{"compound": "orthorhombic HfMoGe", "space_group": "#62", "system": "(010) plane strained biaxially by -1%", "method": "r²SCAN", "remark": "without LO-TO splitting", "highest optical phonon frequency at Γ [1/cm]": 315}
{"compound": "trigonal NaSrRhF₆", "space_group": "#149", "method": "PBEsol", "cell volume per atom [A^3/atom]": 15.0}
{"compound": "tetragonal BaRhCoP₂", "space_group": "#119", "system": "in the BaRhCoAs₂ lattice", "method": "r²SCAN", "wavenumber of the lowest-lying optical phonon at the Brillouin zone centre (negative if imaginary) [1/cm]": 66.21}
{"compound": "chalcopyrite CuBSe₂", "system": "(001) plane strained biaxially by +1.5%", "method": "rVV10", "cell volume per atom [A^3/atom]": 17.9}
{"compound": "monoclinic LiAsF₆ (lithium hexafluoroarsenate)", "space_group": "#12", "method": "r²SCAN", "ΔH_f [eV per atom]": -2.58}
{"compound": "cubic BTaO₄", "space_group": "#216", "method": "HSEsol", "calculated bandgap energy [eV]": 6.47}
{"compound": "rhombohedral TaMoC₂", "space_group": "#160", "method": "r²SCAN", "room-temperature resistivity [μΩ·cm]": 26.3}
{"compound": "cubic Cu₃BiSe₄", "space_group": "#215", "method": "PET-OMat-S (machine-learned potential)", "bulk modulus [GPa]": 58}
{"compound": "Pd2NiGe4", "space_group": "R-3m", "method": "r²SCAN", "ΔH_f [eV per atom]": -0.20}
{"compound": "TaMo5Rh2", "space_group": "P-4m2", "system": "on the lattice of TaV5Rh2", "method": "PBEsol", "calculated bandgap energy [eV]": 0.00}
{"compound": "tetragonal TaWPd₂", "space_group": "#99", "method": "PBEsol", "wavenumber of the lowest-lying optical phonon at the Brillouin zone centre (negative if imaginary) [1/cm]": 85.79}
{"compound": "orthorhombic BeZn₄SeTe₄", "space_group": "#44", "system": "(001) plane strained biaxially by -0.75%", "method": "DD-r2SCANH+SOC", "calculated bandgap energy [eV]": 2.46}